According to PBE, monoclinic Sn₂GeC₃N₈ [Pm, no. 6] has a calculated density of 5.302 g/cm³, a mean nearest-neighbor separation of 1.600 Å, a length of lattice vector a of 7.150 Å, a unit cell dimension b of 2.922 Å, a c lattice constant of 7.727 Å and a cell angle beta (conventional cell) of 117.3 °.